DFT results

Crystal  Space group  Functional  Remark  Result
yttrium nickel iodide (Y₆NiI₁₀)  #2  r²SCAN+rVV10  -  hole effective mass in the heaviest direction 7.65 m_e; VB1–VB2 splitting at the VBM 0.25 eV; minimum CB to CB+1 separation ΔE_min around the CBM 0.05 eV; smallest energy separation to the next band among states near the valence band maximum 0.07 eV; absolute CBM offset between spin channels 0.00 eV; splitting between the spin-up and spin-down valence band maxima 0.00 eV
β-Zr₂N₂S  -  r²SCAN  -  hole effective mass in the heaviest direction 0.57 m_e; VB1–VB2 splitting at the VBM 0.86 eV; minimum CB to CB+1 separation ΔE_min around the CBM 0.38 eV; smallest energy separation to the next band among states near the valence band maximum 0.70 eV
Ag₂BaGeS₄  #121  r²SCAN+rVV10  -  hole effective mass in the heaviest direction 0.89 m_e; VB1–VB2 splitting at the VBM 1.57 eV; minimum CB to CB+1 separation ΔE_min around the CBM 1.89 eV; smallest energy separation to the next band among states near the valence band maximum 1.40 eV; maximum electron or hole effective mass over all directions 0.89 m_e
YTl₂SbS₄  #10  PBE  -  hole effective mass in the heaviest direction 0.68 m_e; density of states effective mass of holes mdh 0.49 m_e; VB1–VB2 splitting at the VBM 1.09 eV; smallest energy separation to the next band among states near the valence band maximum 0.87 eV; maximum electron or hole effective mass over all directions 0.85 m_e
mercury manganese chloride (HgMnCl₄)  #166  r²SCAN+U+rVV10  or more  hole effective mass in the heaviest direction 50 m_e
thallium lanthanum selenide (TlLaSe₂)  #194  r²SCAN+rVV10  -  hole effective mass in the heaviest direction 0.49 m_e; VB1–VB2 splitting at the VBM 0.51 eV; minimum CB to CB+1 separation ΔE_min around the CBM 0.00 eV; smallest energy separation to the next band among states near the valence band maximum 0.15 eV; absolute CBM offset between spin channels 0.00 eV; splitting between the spin-up and spin-down valence band maxima 0.00 eV
ordered Hg₀.₂₅Zn₀.₇₅Se  #121  r²SCAN  -  hole effective mass in the heaviest direction 0.67 m_e; density of states effective mass of holes mdh 1.33 m_e; VB1–VB2 splitting at the VBM 0.00 eV; smallest energy separation to the next band among states near the valence band maximum 0.00 eV
CdIn2Te3Se  P1  r²SCAN+rVV10  -  hole effective mass in the heaviest direction 1.74 m_e; VB1–VB2 splitting at the VBM 0.02 eV; minimum CB to CB+1 separation ΔE_min around the CBM 0.82 eV; smallest energy separation to the next band among states near the valence band maximum 0.01 eV; absolute CBM offset between spin channels 0.00 eV; splitting between the spin-up and spin-down valence band maxima 0.00 eV
tin(IV) sulfide  #166  r²SCAN+rVV10  -  hole effective mass in the heaviest direction 3.80 m_e; VB1–VB2 splitting at the VBM 0.36 eV; minimum CB to CB+1 separation ΔE_min around the CBM 0.00 eV; smallest energy separation to the next band among states near the valence band maximum 0.00 eV
Li₆GeBr₈  #225  r²SCAN+rVV10  -  hole effective mass in the heaviest direction 1.73 m_e; VB1–VB2 splitting at the VBM 1.65 eV; minimum CB to CB+1 separation ΔE_min around the CBM 0.84 eV; smallest energy separation to the next band among states near the valence band maximum 1.27 eV; absolute CBM offset between spin channels 0.00 eV; splitting between the spin-up and spin-down valence band maxima 0.00 eV
calcium magnesium antimonide (CaMg₂Sb₂)  #164  r²SCAN+rVV10  -  hole effective mass in the heaviest direction 0.75 m_e; VB1–VB2 splitting at the VBM 0.17 eV; minimum CB to CB+1 separation ΔE_min around the CBM 0.99 eV; smallest energy separation to the next band among states near the valence band maximum 0.09 eV; limited conduction-band density-of-states mass 1.10 m_e
magnesium zinc oxide (Mg₂ZnO₃)  #139  a calculation of effective masses (r²SCAN on HSE06's structure, without spin-orbit coupling)  or more  hole effective mass in the heaviest direction 50 m_e